Within r2SCAN+rVV10+SOC, thallium indium fluoride (TlInF<sub>2</sub>) (space group Imma, #74) (remark: doubtful: the cell and its end members may not have kept one structure) is found to have a ΔH<sub>mix</sub> relative to TlF (P4/nmm) and InF (P4/nmm) of -6.876 meV/atom.

ordered PbTi<sub>0.5</sub>Zr<sub>0.5</sub>O<sub>3</sub> (space group P4mm, #99) was studied in DFT-r2SCAN, where its formation energy per atom equals -2.61 eV/atom.